Computed values

crystal  space group  system  functional  remark  result
Zr₂FeAl₃  P6₃/mmc  -  PBEsol  not the ground state; doubtful  largest atomic spin magnetic moment 0.509 Bohr magnetons
Hf2PtS6  P-3m1  -  PET-OMat-S+D3(BJ) (machine-learned potential)  without LO-TO splitting  ω_max(Γ) 340 cm-1
YTa₇O₁₉  P-6c2  (0001) plane strained biaxially by +1%  r2SCAN  -  calculated minimum direct band gap 3.766 eV
Zr2PdCu3Al2  P3m1  -  r2SCAN+rVV10  -  D(E) averaged from about 0.2 eV below to about 0.2 eV above EF 0.365 states/eV per atom
Cs₂CuMnI₅Cl  Fmm2  FM configuration  PBEsol  -  net spin moment 0.4 Bohr magnetons per atom
MgTa₂B₆  P6/mmm  -  PET-OMat-S (machine-learned potential)  -  frequency of the lowest Γ-point optical mode (negative values denote imaginary frequencies) 172.2 cm-1
YZrGe  P4/nmm  -  MACE-MPA-0 (machine-learned potential)  -  elastic stiffness constant C44 45.36 GPa; Poisson's ratio (Voigt–Reuss–Hill average) 0.255; longitudinal wave velocity of the polycrystalline aggregate 4.812 km/s; transverse sound velocity vt of the polycrystalline aggregate 2.761 km/s; θD from the mean sound velocity 320.3 K
Sr₃Bi₂  P-3m1  -  HSE06  -  calculated minimum direct band gap 0.639 eV
SbICl₆  P-42₁m  -  r2SCAN+rVV10  -  calculated Eg 0.8 eV
Pd2CuSn  Pmmm  -  TPSS  -  calculated Eg 0.0 eV
CBrN  Pmmn  (010) plane strained biaxially by -0.8%  PET-OMat-S+D3(BJ) (machine-learned potential)  -  mean atomic volume 22 Å3/atom
W₂NbGe₂  P4/mbm  same cell size and shape as Hf₂NbGe₂  MS1  -  D(E) averaged from about 0.2 eV below to about 0.2 eV above EF 0.842 states/eV per atom